r²SCAN run on Ca3V2O8 (space group C2/m) finished: electrons per atom (filled shells, V 3d) = 3.0, band centre from the valence band top (filled shells, V 3d) = -2.96 eV, electrons per atom (filled shells, O 2p) = 5.0, band centre from the valence band top (filled shells, O 2p) = -1.86 eV
r2SCAN+rVV10 run on CsK2Sn2Cl7 (space group Imm2, no. 44) finished: electrons per atom (filled shells, Sn 5p) = 1.4, electrons per atom (filled shells, Cl 3p) = 5.6, band centre from the valence band top (filled shells, Cl 3p) = -2.80 eV